First-principles data

| crystal | symmetry | functional | remark | bulk modulus B [GPa] |
|---|---|---|---|---|
| Sc2HfPt2 | P-3m1, #164 | GGA-PBEsol | - | 133 |
| LiMgTlO3 | Imm2, #44 | PET-OMat-S (machine-learned potential) | - | 96 |
| CsBeCl3 | Cmc21 | PET-OMAD-S (machine-learned potential) | - | 9 |
| SiGe3S6Se2 | P1, #1 | PET-MAD-S 1.6+D3(BJ) (machine-learned potential) | doubtful: it relaxed to a cell whose proportions differ from the given one's by over 8% | 14 |